{"compound": "rhombohedral ordered Ga0.5Al0.5BN2", "space_group": "R3m", "system": "5 GPa", "method": "HSE06+BSE", "lowest direct exciton binding energy [eV]": 0.454, "E_opt (first bright exciton) [eV]": 4.478, "RI at 589 nm (incl. excitons)": 2.217}
{"compound": "trigonal Na3H2F", "space_group": "P-3m1", "method": "HSE06+BSE", "lowest direct exciton binding energy [eV]": 1.323, "E_opt (first bright exciton) [eV]": 4.760, "RI at 589 nm (incl. excitons)": 1.835}
{"compound": "monoclinic SiSH2", "space_group": "Cm", "method": "HSE06+BSE", "lowest direct exciton binding energy [eV]": 0.599, "E_opt (first bright exciton) [eV]": 2.616, "RI at 589 nm (incl. excitons)": 2.935}
{"compound": "trigonal K3Cl2Br", "space_group": "P-3m1", "method": "HSE06+BSE", "lowest direct exciton binding energy [eV]": 1.046, "E_opt (first bright exciton) [eV]": 4.693, "RI at 589 nm (incl. excitons)": 1.736}
{"compound": "KSiO2H", "space_group": "Cmcm", "method": "G0W0+BSE", "lowest direct exciton binding energy [eV]": 3.843, "E_opt (first bright exciton) [eV]": 5.113, "RI at 589 nm (incl. excitons)": 1.420}
{"compound": "monoclinic MgBi2F8", "space_group": "C2/m", "method": "G0W0+BSE", "lowest direct exciton binding energy [eV]": 1.553, "E_opt (first bright exciton) [eV]": 6.969, "RI at 589 nm (incl. excitons)": 1.666}
{"compound": "monoclinic YNbO4 (yttrium orthoniobate)", "space_group": "P2/c", "method": "HSE06+BSE", "lowest direct exciton binding energy [eV]": 1.083, "E_opt (first bright exciton) [eV]": 4.776, "RI at 589 nm (incl. excitons)": 2.240}
{"compound": "monoclinic Be2HF3", "space_group": "C2", "method": "HSE06+BSE", "lowest direct exciton binding energy [eV]": 2.728, "E_opt (first bright exciton) [eV]": 7.088, "RI at 589 nm (incl. excitons)": 1.439}
{"compound": "rhombohedral TlInCl3", "space_group": "R3", "system": "under biaxial strain of +1.5% in the (0001) plane, other dimensions fixed", "method": "HSE06+BSE", "lowest direct exciton binding energy [eV]": 0.610, "E_opt (first bright exciton) [eV]": 2.604, "RI at 589 nm (incl. excitons)": 2.422}
{"compound": "orthorhombic RbCa2Cl5", "space_group": "Immm", "system": "1.5 GPa", "method": "HSE06+BSE", "lowest direct exciton binding energy [eV]": 0.962, "E_opt (first bright exciton) [eV]": 5.594, "RI at 589 nm (incl. excitons)": 1.833}
{"compound": "smithsonite (zinc(II) carbonate)", "space_group": "R-3c", "system": "(11-20) plane strained biaxially by -2%", "method": "HSE06+BSE", "lowest direct exciton binding energy [eV]": 1.562, "E_opt (first bright exciton) [eV]": 6.041, "RI at 589 nm (incl. excitons)": 1.846, "measured": "unstrained ZnCO3 (R-3c): refractive index = 1.7"}
{"compound": "scheelite-type scandium orthovanadate", "system": "(001) plane strained biaxially by +1.5%", "method": "G0W0+BSE", "lowest direct exciton binding energy [eV]": 0.795, "E_opt (first bright exciton) [eV]": 3.508, "RI at 589 nm (incl. excitons)": 2.414}